Computed values

Within DFT-r2SCAN, an O atom (bonded to 1 In, 1 Ga and 1 Zn; 2.87 Å from the defect) at interstitial H (charge -1; as H on metal; nearest metals Ga at 1.6 Å, Ga at 2.1 Å, Zn at 3.3 Å, In at 3.3 Å and Ga at 3.3 Å) in InGaZnO4 in the amorphous phase (remark: such values missed their lab check; a learned potential made the glass; usually not the lowest form at this charge) is found to have a C_Q(¹⁷O) of 4.85 MHz and an EFG asymmetry parameter η of 0.17.